Calculated properties

compound  case  theory  remark  segregation energy from the film's middle (negative if favorable) [eV per La]
a free-standing (001) film of 6 cation layers cut from polar orthorhombic (Pca21) HfO2  polar axis c, 1×2 cell, with 2 × (OH⁻ added on the positive face and H⁺ added on the negative face), doped with 2 La for Hf and 1 O vacancy per 52 Å² cell, dopants in the outermost cation layer at the polarization's negative face  PBEsol on r²SCAN+rVV10 geometries  the same calculation in r2SCAN+rVV10 missed its lab check; includes a lasting rearrangement of the host; the doped film is only metastable with the dopants in the middle  -0.852